DFT results

InGaVF6 (P312), at 300 K by r2SCAN+U -> lattice contribution to the thermal conductivity 1.0 W/(m K), κL (isotopically pure) 1.0 W/(m K), lattice contribution to the thermal conductivity with 100 nm grains 0.99 W/(m K), phonon thermal diffusivity 0.48 mm²/s, heat capacity at constant volume (Cv) 2.17 MJ/(m³ K), mode-heat-capacity-weighted average anharmonic linewidth as a percentage of frequency 4.8
neodymium borate (Pnma), at T = 600 K by r²SCAN -> lattice contribution to the thermal conductivity 2.2 W/(m K), κL (isotopically pure) 2.4 W/(m K), lattice contribution to the thermal conductivity with 100 nm grains 1.9 W/(m K), phonon thermal diffusivity 0.72 mm²/s, heat capacity at constant volume (Cv) 3.01 MJ/(m³ K), mode-heat-capacity-weighted average anharmonic linewidth as a percentage of frequency 6.1
Ce3CuGeS7 (P63), at T = 600 K by r²SCAN -> lattice contribution to the thermal conductivity parallel to a 1.1 W/(m K), phonon thermal conductivity along b 1.1 W/(m K), κ_lat (c axis) 1.4 W/(m K)
iron tetraphosphide (C2221), at T = 600 K by r²SCAN -> lattice contribution to the thermal conductivity 16 W/(m K), κL (isotopically pure) 16 W/(m K), lattice contribution to the thermal conductivity with 100 nm grains 11 W/(m K), phonon thermal diffusivity 5.7 mm²/s, heat capacity at constant volume (Cv) 2.78 MJ/(m³ K), mode-heat-capacity-weighted average anharmonic linewidth as a percentage of frequency 0.55